Simulation summary

Crystal, Theory, r(Mo···Br) in the product (cleaved bond) [angstrom], MBO of the broken Mo–Br bond in the product, Newly formed Mo–Si bond distance in the product [angstrom], Mayer bond order (MBO) of the newly formed Mo–Si bond in the product, Newly formed Si–Br bond distance in the product [angstrom], Mayer bond order (MBO) of the newly formed Si–Br bond in the product
the gas-phase insertion MoBr4 + SiF2 → Mo(SiBrF2)Br3, ωB97X-D3(BJ), 3.81, 0.07, 2.43, 1.03, 2.20, 1.17